Computed values

compound	space group	system	method	mean atomic volume [Å^3/atom]
LiSrP	P4/nmm	-	GGA-PBEsol	21
HfPdCuIn	F$\bar{4}$3m, no. 216	+1.5% equibiaxial strain in (110)	HSE03	17
Be$_{2}$Ge$_{2}$PAs$_{3}$	C2, no. 5	-	PET-OMat-S (machine-learned potential)	20
PbHg$_{2}$S$_{3}$	Cc, no. 9	-	GGA-PBEsol	27